1. Cu1 Mg1 O2 [No. 11]: DFT-PBEsol atomic volume 9.9 Å3/atom
2. Mo2 Nb1 S8 W1 [No. 25], ε_[100] = +0.8%, uniaxial: GFN1-xTB (tight binding) atomic volume 17.2 Å3/atom